With PBE+D3(BJ), we obtain for Ga₂AlIn₉As₁₂ (Cm) a ΔH_f of -0.2 eV/atom.

With DFT-r2SCAN, we obtain for PdAs2 (Pa-3) a density of 7.774 g/cm3, an average nearest-neighbour interatomic distance of 2.454 Å, an a-axis lattice constant of 6.027 Å and a mean separation ⟨d⟩ between palladium and its 6 closest neighbors of 2.517 Å. In the lab, it shows a density of 7.9 g/cm³ and a = 5.97 Å (C2 (pyrite type)).

With DFT-PBE, we obtain for a neutral Hf vacancy in HfPtSi (Pnma) (24-atom cell, from the pure elements) an E_f of 3.4 eV.

Calculations on Ni substituting for Mn in rutile MnF2 (P42/mnm) (1 in 8) with PBEsol+U yield a total spin magnetic moment of the cell of 3 μB and a maximum atom-resolved spin moment of 4.682 μB.

Calculations on YTlS₂ (112̄0) (R3̄m) (4.0 Å thick layer) with WC (remark: doubtful: it includes the strain energy of another functional's geometry) yield a surface energy of 0.5 J/m^2.

Calculations on Ga substituting for Si (site 5 of 5) in SiSn (R3m) (6.67% Ga) with DFT-PBE yield an a-axis lattice constant of 4.244 Å, a unit cell dimension c of 53.59 Å, a doped-site bond distance d_avg, averaged over the 4 nearest neighbours of 2.614 Å and a per-atom volume change ΔV/V_0 of 0.429 %.

Calculations on a (100) thin film of zirconium(IV) oxide (thickness: approx. 9 Å) with DFT-PBEsol yield an electron affinity (EA) of 2.1 eV.

With PW91, we obtain for Sn_C in carbon (Ia3̄) (substitution level 1/32) (remark: doubtful: it includes the strain energy of another functional's geometry) a ΔE_sub of 10.2 eV.

Calculations on Pb_Pt in CaF2-type Ga₂Pt (substitution level 1/8) with r2SCAN+rVV10 yield a density of states N(E) averaged over approximately E_F ± 0.4 eV of 0.351 states/eV per atom.

Calculations on neutral Bi_Fe in FeBiO₂S (P4mm) (30-atom supercell, referenced to the pure elements) with DFT (LDA) (remark: doubtful: it includes the strain energy of another functional's geometry) yield an E_f of 1.3 eV.

Calculations on zirconium sulfocarbide MAX phase (P6₃/mmc) with optB88-vdW yield a density of states N(E) averaged over approximately E_F ± 0.4 eV of 0.239 states/eV per atom.

With DFT-r2SCAN, we obtain for Zn_Ge in ordered TiSi₀.₅Ge₀.₅ (P2/m) (at a (001) biaxial strain of +1.5% (ordered structure's axes), site fraction 1/6) (remark: doubtful: it includes the strain energy of another functional's geometry) a ΔE_sub of 0.2 eV.

Calculations on a sheet of HfSSe (P63mc) (1 layer) with vdW-DF-cx (remark: doubtful) yield an IP of 6.6 eV.

Calculations on the (10-10) surface of CuAl3 (P-3m1) (7.2 Å film) with DFT-PBE (remark: doubtful: it includes the strain energy of another functional's geometry) yield a surface energy of 0.6 J/m^2.

Calculations on H_O in scheelite-type calcium selenate (substitution level 1/16) with r2SCAN+D3(BJ) yield a total spin magnetic moment of the cell of 1 μB and a maximum atom-resolved spin moment of 0.428 μB.

Calculations on the (11-20) surface of BiSb (R3m) (11.1 Å film) with DFT-HSE06 (remark: doubtful: the step to a band edge, which was taken from another method's bands, may not hold here) yield a calculated bandgap energy of 0.2 eV.

With DFT (LDA), we obtain for TaSnSe4 (P2/m) a lowest optical-branch frequency at the BZ center (negative for an imaginary mode) of -65.76 cm⁻¹.

With DFT-PBEsol, we obtain for FeTl₂GeTe₄ (100) (I4̄2m) (12.3 Å thick layer) an IP of 4.8 eV.

With DFT-r2SCAN, we obtain for neutral V_H in B1 lithium hydride (54-atom host supercell, Li-rich regime) an E_f of 0.6 eV.

Calculations on a two-dimensional crystal of Bi₃SbTe₆ (Pm) (2-layer) with HSE06@PBE (remark: doubtful) yield an electron affinity (EA) of 4.2 eV.

With DFT-PBEsol, we obtain for MnCoNi6 (P4/mmm) a density of states N(E) averaged over approximately E_F ± 0.4 eV of 1.207 states/eV per atom, a spin polarization near the Fermi level of -42.63 % and a maximum atom-resolved spin moment of 3.101 μB.

With HSEsol, we obtain for the (0001) surface of Mo3TlTe3 (P63/m) (9.2 Å film) a calculated smallest direct gap of 0.476 eV.

With PBE0@PBE, we obtain for ordered Mg₀.₅Zn₀.₅Se (P6₃mc) a calculated smallest direct gap of 3.239 eV.

Calculations on InGaN2 (P3m1) (under +1% of biaxial strain in the (0001) plane (on the ordered crystal's own axes)) with DFT-PBE yield a calculated gap between the highest occupied and lowest unoccupied levels of 0.360 eV.